DFT results

At the optB88-vdW//rev-vdW-DF2 level, the (111) surface of RuAl (space group Pm-3m) (outer planes as cut: Al/Ru/Al/Ru at depths of 0.0/0.9/1.7/2.6 Å) (remark: not checked against measurements) shows a surface energy γ (at mid-range chemical potentials) of 2.36 J/m2.
At the RPBE level, a Rh interstitial ($\mathrm{Rh_{i}}$) in Rh (space group Fm$\bar{3}$m) (most favourable hollow-site position identified, excluding dumbbell configurations) (remark: not checked against measurements) shows a formation energy E$_f$ of 5.55 eV.
At the PBEsol (partly with r2SCAN force constants) + T-matrix and Boltzmann transport level, a Fe substitutional on Si (FeSi) in 4H-SiC (space group P6$_3$mc) (4H polytype, hexagonal silicon site, q = -1, 5 unpaired spins, without phonon-carrier scattering, defect density 1e20 cm⁻³, orientation-averaged) (remark: the same calculation in r2SCAN missed its lab check on dopants that give free carriers; the defect's scattering is probably a little low; leaves out scattering by the defect's spin or reorientation) shows a phonon thermal conductivity at 200 K of 388 W m-1 K-1, a phonon thermal conductivity at 400 K of 154 W m-1 K-1 and a phonon thermal conductivity at 600 K of 102 W m-1 K-1.
According to r2SCAN+rVV10, Gd-doped polar orthorhombic HfO$_2$ (Pca2₁) with Gd on 6.25% of cation sites and charge-compensating vacancies on 1.56% of O sites ((001) film, ε$_{xx}$ = ε$_{yy}$ = +1%, single SQS cell (Hf$_{30}$Gd$_2$O$_{63}$)) (remark: not checked against measurements) has a unit-cell parameter a of 5.303 Å, a b-axis lattice constant of 5.087 Å and a unit-cell parameter c of 5.046 Å.
According to rev-vdW-DF2, the reaction Al(CH3CH(CH2)CH3)(Me-amd)* → Al(CH3CH(CH2)CH3)* + Me-amd* on Al/Co-terminated CoAl(110) (Me-amd: N,N'-dimethylacetamidinate) (remark: this method puts whole depositions too far uphill) has a reaction energy with each species adsorbed separately of -0.13 eV.
At the RPBE//rev-vdW-DF2 level, AlClI$_2$ adsorbate on Al$_3$Ti(110), Al-terminated (remark: the same calculation in rev-vdW-DF2 missed its lab check on binding energies; some starts fell apart, so it may be short-lived) shows a Gibbs free energy change on adsorption (harmonic) at 200 °C and 10 Pa of 0.05 eV, a Gibbs free energy change on adsorption (harmonic) at 300 °C and 10 Pa of 0.32 eV and a Gibbs free energy change on adsorption (harmonic) at 400 °C and 10 Pa of 0.59 eV.
According to DFT (LDA), Y-doped wurtzite AlN with Y on 16.7% of cation sites (unstressed, disorder represented by a single Al$_{40}$Y$_8$N$_{48}$ quasirandom cell) (remark: the same calculation in r2SCAN+rVV10 missed its lab check) has a high-frequency dielectric constant perpendicular to the c axis of 5.07 and an optical dielectric constant along the c-axis of 5.22.
According to transition-state theory on rev-vdW-DF2//r2SCAN+rVV10, the reaction [C2H3O2]* + Ru(EtCp)2 → EtCp* + [C2H3O2]Ru(EtCp)* (Ru(EtCp)2 = bis(ethylcyclopentadienyl)ruthenium) at a full inhibitor layer of acetic acid (bound by AcOH → C2H3O2* + ½ H2; 7.6 per nm²) on clean Ru(0001) surface (at a gas pressure of 10 Pa, in a 1.57 nm² simulation cell) (remark: not checked against measurements; from a constrained structure, not a true saddle; its electronic state is in doubt; with estimated vibrations) has a log10 of the forward rate constant from the adsorbed state (s⁻¹) at 250 °C of -65.5.
At the HSE06 on r2SCAN geometries level, an In atom (neighbours O at 2.12, 2.15, 2.23, 2.23, 2.24 and 2.33 Å; nearest metal Zn at 2.89 Å; 4.93 Å from the defect) at an O vacancy (charge +1; the missing O was bonded to 1 In, 1 Ga and 1 Zn; nearest metals Ga at 1.6 Å, In at 2.3 Å, Zn at 2.6 Å, Ga at 3.4 Å and Zn at 3.5 Å) in amorphous indium gallium zinc oxide with an atomic ratio of In:Ga:Zn = 2:1:1 (remark: not checked against measurements; a learned potential made the glass; this method's Ga and In couplings were 30 to 70% too small in two measured radicals; the isotropic part lacks core polarization; this form is never the stable one in HSE06) shows a ¹¹⁵In Fermi contact hyperfine coupling of 56.3 MHz, a ¹¹⁵In HFCC (smallest-magnitude principal component) of 54.3 MHz, a second-strongest principal hyperfine coupling to the indium-115 nucleus of 54.6 MHz and a principal value of A(¹¹⁵In) with the largest magnitude of 60.0 MHz.
At the transition-state theory on HSE06-D3(BJ)//r2SCAN+rVV10 level, Mo(C6H6)2 adsorbed on a full inhibitor layer of bis(dimethylamino)dimethylsilane (bound by SiMe2(NMe2)2 + H* → SiC4H12N* + C2H7N; 1.8 per nm²) on amorphous Al2O3 with 7.2 OH per nm² (1.11 nm² cell, gas at 10 Pa) (remark: not checked against measurements; a structure isn't fully relaxed; one patch of a glass that a learned potential made; the slab has a lower form; with estimated vibrations) shows a log10 θ$_{eq}$ of the intact molecule at 250 °C, neglecting reactions of -7.0.
At the rev-vdW-DF2//r2SCAN+rVV10 level, trisilylamine adsorbed on fluorinated monoclinic HfO2(-111), with 18.3 F per nm² (intact molecule, surface coverage 0.76 nm^-2) (remark: not checked against measurements; the surface is metastable, as it has a lower form; a bond of the surface opens) shows an adsorption energy (negative if bound) of -0.56 eV.
According to CCSD(T)//ωB97X-D3(BJ), the gas-phase dissociative electron attachment e⁻ + SnH2Et2 → SnHEt2⁻ + H (remark: not checked against measurements) has a thermochemical threshold E$_{th}$(0 K) of 1.52 eV.
According to r2SCAN on r2SCAN+rVV10 geometries, reacted SiCl2 (turned into Cl2H2NSi (with NH2 from the slab, on Si)) on β-Si3N4(0001) with 6.0 NH2 and 6.0 NH per nm² (coverage 0.67 per nm²) (remark: other products may be lower) has a ΔE$_{vac}$ (adsorbate-covered minus adsorbate-free surface) of 0.55 eV.
At the PBEsol on HSE06 geometries level, the mean line of the regular Hf atoms inside the amorphous Hf0.5Zr0.5O2 in a stack of a-Hf$_{0.5}$Zr$_{0.5}$O$_2$-coated a-SiO$_2$ (remark: one small model of the interface; the frozen core made Hf's shifts 21% too large in test molecules) shows a standard deviation of the site-resolved initial-state Hf 4f XPS shifts of 0.23 eV.
According to CCSD(T)//ωB97X-D3(BJ), the gas-phase dissociation AlMe2(OEt) → AlMe(OEt) + CH3 (remark: not checked against measurements) has a D_0 of 3.53 eV.
According to transition-state theory on optB88-vdW//r2SCAN+rVV10, the reaction [C5H13O2Si]* + Hf(NMe2)4 → NMe2* + [C5H13O2Si]Hf(NMe2)3* (Hf(NMe2)4 = tetrakis(dimethylamido)hafnium) at a full inhibitor layer of trimethoxy(propyl)silane (bound by Si(nPr)(OMe)3 → SiC5H13O2* + CH2O* + ½ H2; 2.0 per nm²) on clean Mo(110) surface (at a gas pressure of 10 Pa, in a 1.54 nm² simulation cell) (remark: not checked against measurements; an unconfirmed saddle; with estimated vibrations) has a log10 of the forward rate constant from the adsorbed state (s⁻¹) at 250 °C of -13.8.